Computed values

Compound; Space group; System; Theory; Remark; Result
Ru(PhEt)(chd) adsorbed on Ru(10-11); -; PhEt: ethylbenzene, chd: 1,3-cyclohexadiene; detailed balance with unit sticking on rev-vdW-DF2; this method missed its lab check on binding energies; "log10 of the desorption rate constant in s⁻¹ (200 °C) -4.6; log10 of the desorption rate constant in s⁻¹ (300 °C) -0.6; log10 of the desorption rate constant in s⁻¹ (400 °C) 2.1"
gas-phase dissociation HfCp(OH)2 → HfCp(OH) + OH; -; -; r2SCAN-D4//ωB97X-D3(BJ); not checked against measurements; bond dissociation energy at 0 K 5.60 eV
the gas-phase ion-pair formation e⁻ + SF3Br → SF3⁺ + Br⁻ + e⁻; -; -; r2SCAN-D4//ωB97X-D3(BJ); not checked against measurements; thermochemical threshold energy at 0 K 7.02 eV
RhSi; P213; free-standing 0.86 nm diameter [110] nanowire, 30 atoms per repeat, as Rh15Si15; r²SCAN; "this method missed its lab check on elements' work functions; magnetic here, unlike the bulk, perhaps spuriously"; work function 4.75 eV
cubic Ge; Fd-3m; under a constant hydrostatic tension of 2 GPa, in tension along [100], other stresses relaxed, stress and strain counted from the hydrostatic state; r²SCAN; -; "transverse strain (along [010], at 1% tensile strain) -0.2 %; transverse strain (along [010], at 2.5% tensile strain) -0.5 %; transverse strain (along [010], at 5% tensile strain) -1.0 %; transverse strain (along [010], at 7.5% tensile strain) -1.4 %; transverse strain (along [010], at 10% tensile strain) -1.6 %; transverse strain (along [010], at 12.5% tensile strain) -1.9 %"
isolated system of one neutral chlorine atom and one neutral lanthanum atom; -; lowest electronic state found, relative to the separate atoms; scalar-relativistic Hartree-Fock; not checked against measurements; "interaction energy (0.25 Å apart) 9865.1 eV; interaction energy (0.3 Å apart) 6459.3 eV; interaction energy (0.35 Å apart) 4347.8 eV; interaction energy (0.4 Å apart) 3054.5 eV; interaction energy (0.45 Å apart) 2223.4 eV; interaction energy (0.5 Å apart) 1663.5 eV"
anatase TiO2; -; (001) film clamped to the lattice of SrRuO3, space group P41212, the ideal anatase cell's axes a ≤ b; LDA; the same calculation in PBEsol on the r2SCAN+rVV10 structure missed its lab check; "optical permittivity along a 6.82; optical permittivity along b 6.82; optical permittivity along c 6.47"
anatase O2Ti; -; vanadium-on-titanium substitution, charge +1, atom: O with 1 V at 1.79 Å and 2 Ti at 2.04 to 2.09 Å, 1.8 Å from the defect; HSE06 ΔSCF on r2SCAN geometries; such values missed their lab check; core-level O 1s binding-energy shift (relative to the perfect crystal) 0.28 eV